Calculated properties

1. SrPdAuSn₂ intermetallic [No. 67], Sb on the Sn site (Sb_Sn) (4-fold site), 1 in every 12 substituted: r²SCAN+D3(BJ)-ATM+SOC electronic density of states near the Fermi level (within about 0.4 eV) 0.406 states/eV per atom